First-principles data

Within r²SCAN+rVV10, the reaction Si-O + H2O → Si-OH + H-O of one molecule with one Si-O bond in vitreous MgSiO3 (at one 1.71 Å bond picked for a low product, with the attacked Si bonded to 4 O, and the leaving O to 2 Si and 1 Mg at angles of 112° and 112° to the bond, with the molecule beside it, before it reacts) (remark: a learned potential made the glass; other bonds change too) is found to have a net atomic charge on the attacked Si (Bader) of 3.22 e, an atoms-in-molecules (AIM) net charge of the leaving oxygen of -1.67 e, a net atomic charge of the molecule's O from Bader analysis of -1.39 e and a q_Bader(transferred H) of 0.66 e.
The reaction Si-O + H2 → Si-H + H-O of one molecule with one Si-O bond in organosilicate glass (SiCOH) with CH3/Si = 2/3 (Si27C18O45H54 model) (at one 1.63 Å bond picked for a low product, with the attacked Si bonded to 3 O and 1 C, and the leaving O to 2 Si at an angle of 140° to the bond, with the molecule beside it, before it reacts) was studied in r²SCAN+rVV10 (remark: the glass is a bond-switching model), where its net atomic charge on the attacked Si (Bader) equals 3.15 e, its atoms-in-molecules (AIM) net charge of the leaving oxygen equals -1.65 e, its AIM charge on the attacking hydrogen atom from the reactant molecule equals -0.03 e and its q_Bader(transferred H) equals 0.03 e.
Within r²SCAN+rVV10, the reaction Si-O + NH3 → Si-NH2 + H-O of one molecule with one Si-O bond in amorphous Si2N2O (at one 1.63 Å bond picked for a low transition state, with the attacked Si bonded to 3 O and 1 N, and the leaving O to 2 Si at an angle of 122° to the bond, with the molecule beside it, before it reacts) (remark: a learned potential made the glass) is found to have a net atomic charge on the attacked Si (Bader) of 3.20 e, an atoms-in-molecules (AIM) net charge of the leaving oxygen of -1.63 e, a net atomic charge of the molecule's N from Bader analysis of -1.42 e and a q_Bader(transferred H) of 0.47 e.
Within r²SCAN+rVV10, the reaction Si-N + NH3 → Si-NH2 + H-N of one molecule with one Si-N bond in amorphous Si4O5N2 (at one 1.71 Å bond picked as typical, with the attacked Si bonded to 4 N, and the leaving N to 3 Si at angles of 113° and 129° to the bond, with the molecule beside it, before it reacts) (remark: a learned potential made the glass; other bonds change too) is found to have a net atomic charge on the attacked Si (Bader) of 3.09 e, an atoms-in-molecules (AIM) net charge of the leaving nitrogen of -2.31 e, a net atomic charge of the molecule's N from Bader analysis of -1.33 e and a q_Bader(transferred H) of 0.45 e.
Within r²SCAN+rVV10, the reaction Si-Si + H2O → Si-OH + H-Si of one molecule with one Si-Si bond in hydrogenated amorphous SiC with 42 atomic percent hydrogen (simulated as Si40C44H60) (at one 2.31 Å bond picked as typical, with the attacked Si bonded to 1 H, 2 C and 1 Si, and the leaving Si to 2 C and 2 Si at angles of 103°, 113° and 114° to the bond, at the transition state) (remark: the glass is a bond-switching model; other bonds change too) is found to have a net atomic charge on the attacked Si (Bader) of 2.70 e, an atoms-in-molecules (AIM) net charge of the leaving silicon of 1.63 e, a net atomic charge of the molecule's O from Bader analysis of -1.25 e and a q_Bader(transferred H) of -0.38 e.
Within r²SCAN+rVV10, the reaction Si-H + HF → Si-F + H2 of one molecule with one Si-H bond in hydrogenated a-SiCN containing 39 atom % H (Si36N22C28H54 supercell) (at one 1.5 Å bond picked for a low transition state, with the attacked Si bonded to 1 H, 2 N and 1 C, and the leaving H to 1 Si, in the product) (remark: the glass is a bond-switching model) is found to have a net atomic charge on the attacked Si (Bader) of 3.08 e and a net atomic charge of the molecule's F from Bader analysis of -0.88 e.
Within r²SCAN+rVV10, the reaction Si-H + CH3OH → Si-OCH3 + H2 of one molecule with one Si-H bond in amorphous SiN:H containing 20 at.% hydrogen (modeled as Si44N62H26) (at one 1.48 Å bond picked for a low transition state, with the attacked Si bonded to 1 H and 3 N, and the leaving H to 1 Si, before the molecule comes) (remark: the glass is a bond-switching model) is found to have a net atomic charge on the attacked Si (Bader) of 2.96 e and an atoms-in-molecules (AIM) net charge of the leaving hydrogen of -0.66 e.